monoclinic Sr2Ca2Mg2P2BiSb in No. 8 by r²SCAN (remark: without LO-TO splitting) => top zone-centre optical mode 304 cm⁻¹
orthorhombic Ca2Y2AgAuSe2Te4 in No. 38, with the lattice vectors of Sr2Y2AgAuSe2Te4 by PBEsol (remark: without LO-TO splitting) => top zone-centre optical mode 168 cm⁻¹
orthorhombic Mg3SSeTe in No. 44 by PBEsol (remark: without LO-TO splitting) => top zone-centre optical mode 327 cm⁻¹
orthorhombic Ba2WO5 in No. 62, under uniaxial strain of +3.6% in the [100] direction by r²SCAN (remark: without LO-TO splitting) => top zone-centre optical mode 839 cm⁻¹
monoclinic Rb2AuCuSe2 in No. 12 by r²SCAN+D3(BJ)-ATM (remark: without LO-TO splitting) => top zone-centre optical mode 312 cm⁻¹
SnGeSe4 in C2, -1% uniaxial strain along [100] by PET-OMat-S (machine-learned potential) (remark: without LO-TO splitting) => top zone-centre optical mode 269 cm⁻¹
rhombohedral ordered CdS0.75Te0.25 in No. 160 by r²SCAN (remark: without LO-TO splitting) => top zone-centre optical mode 290 cm⁻¹
rhombohedral H6O2ICl in No. 160, -3% biaxial (0001) strain at constant perpendicular cell length by optB88-vdW (remark: doubtful: it relaxed to a cell whose proportions differ from the given one's by over 8%; without LO-TO splitting) => top zone-centre optical mode 2827 cm⁻¹
WAg5 in R32 by AM05 (remark: without LO-TO splitting) => top zone-centre optical mode 203 cm⁻¹
La2NiGa3 in Pmm2 by PET-OMat-S (machine-learned potential) (remark: without LO-TO splitting) => top zone-centre optical mode 205 cm⁻¹
orthorhombic PbSiC in No. 44 by HSE06 (remark: doubtful: the k-mesh, or the interpolation on it, may be too coarse; without LO-TO splitting) => top zone-centre optical mode 573 cm⁻¹
ilmenite cadmium metastannate by PBEsol (remark: without LO-TO splitting) => top zone-centre optical mode 596 cm⁻¹
orthorhombic KLiTlTaSe4 in No. 23 by r²SCAN (remark: without LO-TO splitting) => top zone-centre optical mode 293 cm⁻¹
tetragonal ZrTi2AlB in No. 123 by HSE06 (remark: without LO-TO splitting) => top zone-centre optical mode 703 cm⁻¹
Bi4S3SeTe2 in R3m by rVV10 (remark: without LO-TO splitting) => top zone-centre optical mode 225 cm⁻¹
hexagonal BaZnGa in No. 187 by WC (remark: without LO-TO splitting) => top zone-centre optical mode 184 cm⁻¹
hexagonal titanium diarsenide in No. 181 by r²SCAN (remark: without LO-TO splitting) => top zone-centre optical mode 246 cm⁻¹
monoclinic ordered Zn0.25Cd0.75S0.25Se0.5Te0.25 in No. 8, under uniaxial strain of +1% in the [010] direction by HSE06 (remark: without LO-TO splitting) => top zone-centre optical mode 263 cm⁻¹
orthorhombic GaAl2N3 in No. 44 by PBEsol (remark: without LO-TO splitting) => top zone-centre optical mode 715 cm⁻¹
orthorhombic ThTeF2 in No. 59, under uniaxial strain of -1.6% in the [001] direction by r²SCAN (remark: without LO-TO splitting) => top zone-centre optical mode 386 cm⁻¹
orthorhombic ScAgZrS4 in No. 74 by PET-OMAD-S (machine-learned potential) (remark: without LO-TO splitting) => top zone-centre optical mode 361 cm⁻¹
hexagonal MgAu5 in No. 189 by r²SCAN (remark: without LO-TO splitting) => top zone-centre optical mode 210 cm⁻¹
tetragonal SrAgZnSi2 in No. 119 by SevenNet-l3i5 (machine-learned potential) (remark: without LO-TO splitting) => top zone-centre optical mode 388 cm⁻¹
Cd3Hg2Se5 in I-4m2, -1% uniaxial strain along [100] by Stillinger-Weber (force field) (remark: without LO-TO splitting) => top zone-centre optical mode 256 cm⁻¹
tetragonal Al4NAs2Sb in No. 82 by PET-OMAD-S (machine-learned potential) (remark: without LO-TO splitting) => top zone-centre optical mode 547 cm⁻¹
trigonal WMo2O8 in No. 164, biaxially strained by +3% in the (0001) plane by rVV10 (remark: without LO-TO splitting) => top zone-centre optical mode 905 cm⁻¹
alpha-selenium dioxide by r²SCAN+D3(BJ) (remark: without LO-TO splitting) => top zone-centre optical mode 943 cm⁻¹
trigonal CsLiSnF6 in No. 149, with the lattice vectors of CsLiTiF6 by PBEsol (remark: without LO-TO splitting) => top zone-centre optical mode 554 cm⁻¹
Ga2AsSb in Cm, +1.5% uniaxial strain along [100] by r²SCAN (remark: without LO-TO splitting) => top zone-centre optical mode 250 cm⁻¹
tetragonal Cu3Al in No. 139 by SG4 (remark: without LO-TO splitting) => top zone-centre optical mode 297 cm⁻¹
tetragonal Pb7SnSe8 in No. 123 by PBEsol (remark: without LO-TO splitting) => top zone-centre optical mode 135 cm⁻¹
rhombohedral thallium tin triiodide in No. 148 by r²SCAN+rVV10 (remark: without LO-TO splitting) => top zone-centre optical mode 115 cm⁻¹